DFT results

Within PBE+U, NaO8V4 [C2/m, No. 12] is found to have a unit cell dimension a of 10.42 Å, a b of 5.931 Å, a c-axis length of 6.653 Å and a lattice parameter β (conventional cell) of 119.7 °.
tetragonal O3PbTi was studied in rev-vdW-DF2, where its unit cell dimension a equals 3.901 Å, its c-axis length equals 4.206 Å, its density equals 7.861 g/cm³ and its mean nearest-neighbor separation equals 2.013 Å. As measured, it has a = 3.903, c = 4.152 Å (tetragonal perovskite) and a density of 7.9 g/cm³ (single crystal).